Computed values

We ran DFT-r2SCAN on tetragonal As4 Ni3 Rh1 Y2 [P-4m2] and found that its DOS(E_F) is 0.41 per eV per atom.

When monoclinic As6 Ge6 Na1 [C2/m] is calculated with DFT-r2SCAN, the DOS(E_F) is 0.32 per eV per atom.

We ran DFT-r2SCAN on Sc4MgCu [P4/mmm] and found that its DOS(E_F) is 0.73 per eV per atom.

When hexagonal In3 Ir2 Mg3 Rh1 [P-62m] is calculated with DFT-r2SCAN, the DOS(E_F) is 0.37 per eV per atom.

We ran DFT-r2SCAN on hexagonal Ca1 Co2 Ga9 [P6/mmm] and found that its DOS(E_F) is 0.15 per eV per atom.

When ZnPd2AuO6 [Cmmm] is calculated with DFT-r2SCAN, the DOS(E_F) is 0.12 per eV per atom.

We ran DFT-r2SCAN on orthorhombic Co3 Ga5 Y2 [Ibam] and found that its DOS(E_F) is 0.37 per eV per atom.

When monoclinic As1 La5 Te5 [C2/m] is calculated with r2SCAN+rVV10, the DOS(E_F) is 0.39 per eV per atom.